free-standing (010) slab of polar orthorhombic (Pca21) Hf0.5Zr0.5O2 with 6 cation layers, polar axis c, Hf and Zr in alternate planes, with 1 × (3 O replaced by 2 N) on each face per 27 Å² cell
functional: r2SCAN+rVV10
remark: not checked against measurements
spacing between cation layers 1 and 2 (counted from the face with the higher vacuum level): 2.296 Å
spacing between cation layers 2 and 3 (counted from the face with the higher vacuum level): 2.680 Å
spacing between cation layers 3 and 4 (counted from the face with the higher vacuum level): 2.332 Å
spacing between cation layers 4 and 5 (counted from the face with the higher vacuum level): 2.689 Å
spacing between cation layers 5 and 6 (counted from the face with the higher vacuum level): 2.114 Å

CF3CO* → CCF3* + O* on Ir(111)
functional: RPBE//rev-vdW-DF2
activation barrier from the adsorbed reactant: 1.62 eV

amorphous gallium-zinc oxide (1:5 Ga:Zn), O atom (bonded to 4 Zn at 1.91 to 2.02 Å) (the lower in coupling of 2 such), no defects, quench #2
functional: r2SCAN with semicore states
remark: such values missed their lab check; a learned potential made the glass
quadrupole coupling C_Q of ¹⁷O: -1.88 MHz

dissociative (e,2e) ionization of gas-phase MoO2(OH)2 to OH⁺ and neutral MoO2(OH)
functional: PBE0-D3(BJ)//ωB97X-D3(BJ)
remark: not checked against measurements
thermochemical threshold energy at 0 K: 17.49 eV